DFT results

According to MACE-MPA-0 (machine-learned potential), the cadmium tin oxide CdSnO$_3$ (No. 155) has a B$_0$ of 138 GPa. Measurements on CdSnO3 (phase not stated) find a bulk modulus of 185 GPa.
At the PET-OMat-S (machine-learned potential) level, Li4CuFeCl8 (C2/m) shows a B$_0$ of 31 GPa.
According to PET-MAD-S 1.6+D3(BJ) (machine-learned potential), Bi2Sb2Se3Te3 (C2/m) has a B$_0$ of 33 GPa.
At the PBEsol level, Sn$_2$SiGeO$_8$ (No. 71) shows a B$_0$ of 225 GPa.
According to SevenNet-0 (machine-learned potential), Cs$_3$KP$_2$O$_6$F$_2$ (No. 31) has a B$_0$ of 21 GPa.
At the PBEsol level, B2PN (P-4m2) shows a B$_0$ of 232 GPa.
At the PET-OMat-S (machine-learned potential) level, Si$_4$SnGe$_3$ (No. 42) shows a B$_0$ of 67 GPa.
At the MACE-MPA-0 (machine-learned potential) level, MgZn3Sn2O8 (R-3m) shows a B$_0$ of 152 GPa.